DFT-r2SCAN predicts that OsAc$_{3}$Li$_{2}$O$_{9}$ (space group P$\bar{3}$m1) has a mean atoms-in-molecules (AIM) basin volume for Li of 2.7 Å^3, a mean atoms-in-molecules (AIM) basin volume for Ac of 20.4 Å^3, a mean atoms-in-molecules (AIM) basin volume for Os of 9.1 Å^3 and a mean atoms-in-molecules (AIM) basin volume for O of 12.6 Å^3.